According to HSE06 hybrid DFT, Pb5HgS6 [C2/m] (+0.8% biaxial strain in the (001) plane) has a mean electron mass of 0.22 electron masses.
According to r2SCAN meta-GGA, MoMgF6 [P-31c, No. 163] has a volume of 12.7 Å³ per atom.
At the LAK level, V3Mo5 [Cmmm, No. 65] (remark: doubtful: it includes the strain energy of another functional's geometry) shows an energy of formation of -0.10 eV per atom.
At the MACE-MPA-0 (machine-learned potential) level, SnInAu2 [Pmmn, No. 59] (started as Pmmn) shows a bulk modulus of 68 GPa.
At the DFT (PBEsol) level, RbTlP [C2/m] shows a lowest optical phonon at the zone centre (negative if imaginary) of 59.46 cm⁻¹.
According to rVV10, C4H6N2Se3 [P21/c, No. 14] has an energy of formation of 0.10 eV per atom.
At the PBEsol+DMFT level, Ni2FeTa [Amm2, No. 38] shows a largest lasting moment of a d shell in the paramagnet of 0.773 μB, a largest instantaneous moment of a d shell of 1.902 μB and a mass enhancement of the quasiparticles of 1.847.
At the SevenNet-l3i5+D3(BJ) (machine-learned potential) level, ScSeF [Pmmn, No. 59] shows a lowest optical phonon at the zone centre (negative if imaginary) of 59.33 cm⁻¹.
According to r2SCAN-L, V4Ru4Zn3Cu [I4mm] has a density of states within about 0.4 eV of the Fermi level of 0.643 states/eV per atom.
According to SevenNet-l3i5 (machine-learned potential), CoIrRu4Si2 [P-4m2, No. 115] (remark: doubtful: it relaxed to a cell whose proportions differ from the given one's by over 8%) has a volume of 13.1 Å³ per atom.
At the DFT (PBEsol) level, Co2PtCu4Al3 [P3m1] shows a volume of 13.7 Å³ per atom.
According to HSE06 hybrid DFT, TiNiCu2 [P21/m] (+1% biaxial strain in the (001) plane) has a theoretical band gap of 0.00 eV.
At the WC level, TiCo7 [P-6m2] (+1.5% biaxial strain in the (0001) plane) (remark: doubtful) shows a density of states within about 0.2 eV of the Fermi level of 1.079 states/eV per atom, a spin polarisation near the Fermi level of -58.29 % and a largest spin moment on one atom of 1.504 μB.
At the r2SCAN meta-GGA level, TiCu2MgS4 [I-4, No. 82] (remark: doubtful) shows a hole mass (harmonic mean over directions) of 1.314 m_e.
At the rVV10 level, IrSi4O10 [P4/ncc, No. 130] (remark: without LO-TO splitting) shows a top optical phonon of 1223 cm⁻¹.
According to DD-RSH-CAM, GaNaCl3Br [Cc, No. 9] has a theoretical band gap of 7.22 eV.